Calculated properties

formula & system & functional & remark & bond length Cl-V [Å] & height above the adsorbate-free surface's top heavy atom [Å] \\
\hline
amorphous SiO₂ with 4.1 OH groups/nm² & Cl atom (in ClOV; bonded to V) of the adsorbed product of the step O-H* + O-VOCl2* → (O)2VOCl* + HCl (earlier: VOCl3 binds at O-H and loses Cl as HCl), coverage 0.69 per nm² & r2SCAN+rVV10 & one small patch, and a learned potential made the glass; the surface is metastable, as it has a lower form; the product may have lower forms & 2.14 & 2.4 \\